{"compound": "CuPt-type In₀.₅Al₀.₅P", "system": "at a pressure of 1 GPa", "observed": "In0.5Al0.5P (alloy, F-43m): electron mobility = 400 cm²/(V s) (1e+17 carriers per cm³, 300 K, n-type, Se-doped)", "method": "PBEsol on HSE06 bands + SOC", "mean mobility of electrons over crystal directions at 300 K [cm2/V·s]": 325.7, "electron mobility perpendicular to the c axis at 300 K [cm2/V·s]": 297.9, "electron mobility along the c axis at 300 K [cm2/V·s]": 381.2, "μh (300 K, directional average) [cm2/V·s]": 178.5, "μh,ab (300 K) [cm2/V·s]": 236.1}
{"compound": "ordered Mg₀.₅Cd₀.₅S", "space_group": "P4̄m2, tetragonal", "system": "-1.2% (001) biaxial strain", "method": "PBEsol on HSE06 bands + SOC", "mean mobility of electrons over crystal directions at 300 K [cm2/V·s]": 249.7, "mean mobility of electrons parallel to the strained plane at T = 300 K [cm2/V·s]": 249.5, "out-of-plane component of the electron mobility μn under in-plane strain (300 K) [cm2/V·s]": 250.1, "μh (300 K, directional average) [cm2/V·s]": 21.40, "mean in-plane hole mobility at 300 K (plane of strain) [cm2/V·s]": 22.61, "hole drift mobility perpendicular to the plane of strain (T = 300 K) [cm2/V·s]": 18.97}
{"compound": "ordered CaS₀.₅Te₀.₅", "space_group": "R3̄m, rhombohedral", "method": "PBEsol on HSE06 bands + SOC", "mean mobility of electrons over crystal directions at 300 K [cm2/V·s]": 74.70, "electron mobility perpendicular to the c axis at 300 K [cm2/V·s]": 75.47, "electron mobility along the c axis at 300 K [cm2/V·s]": 73.16, "μh (300 K, directional average) [cm2/V·s]": 62.41, "μh,ab (300 K) [cm2/V·s]": 78.77, "out-of-plane (c-axis) hole mobility at 300 K [cm2/V·s]": 29.70}
{"compound": "gamma-phosphorus(V) nitride", "system": "-2% strain applied along the [100] axis", "method": "PBEsol on HSE06 bands + SOC", "remark": "doubtful", "mean mobility of electrons over crystal directions at 300 K [cm2/V·s]": 41.03, "electron mobility along the stress direction at 300 K [cm2/V·s]": 55.03, "average electron mobility perpendicular to the stress at 300 K [cm2/V·s]": 34.02, "μh (300 K, directional average) [cm2/V·s]": 35.74, "average hole mobility perpendicular to the stress at 300 K [cm2/V·s]": 44.77}
{"compound": "GaAuHf", "space_group": "F4̄3m, cubic", "method": "PBEsol on HSE06 bands + SOC", "mean mobility of electrons over crystal directions at 300 K [cm2/V·s]": 331.3, "μh (300 K, directional average) [cm2/V·s]": 78.58}
{"compound": "3R-molybdenum(IV) selenide", "space_group": "R3m, rhombohedral", "system": "+2.4% (0001) biaxial strain", "observed": "MoSe2 (P63/mmc): electron mobility = 15 cm²/(V s) (298 K, n-type)", "method": "PBEsol on HSE06 bands + SOC", "remark": "doubtful", "mean mobility of electrons over crystal directions at 300 K [cm2/V·s]": 183.2, "mean mobility of electrons parallel to the strained plane at T = 300 K [cm2/V·s]": 274.4, "out-of-plane component of the electron mobility μn under in-plane strain (300 K) [cm2/V·s]": 0.680, "μh (300 K, directional average) [cm2/V·s]": 249.9, "mean in-plane hole mobility at 300 K (plane of strain) [cm2/V·s]": 323.0}
{"compound": "SiSSe", "space_group": "Cmmm, orthorhombic", "method": "PBEsol on HSE06 bands + SOC", "mean mobility of electrons over crystal directions at 300 K [cm2/V·s]": 152.9}
{"compound": "ordered Sr₀.₅Ca₀.₅S", "space_group": "R3̄m, rhombohedral", "method": "PBEsol on HSE06 bands + SOC", "mean mobility of electrons over crystal directions at 300 K [cm2/V·s]": 62.22, "electron mobility perpendicular to the c axis at 300 K [cm2/V·s]": 62.17, "electron mobility along the c axis at 300 K [cm2/V·s]": 62.32}